DFT results

At the rev-vdW-DF2 level, Rh(hfac)(CO)2 adsorbed on Rh(211) precovered with 5.6 CO per nm² (1.78 nm² cell, hfac: hexafluoroacetylacetonate) shows a maximum C-F bond length within the adsorbate of 1.36 Å.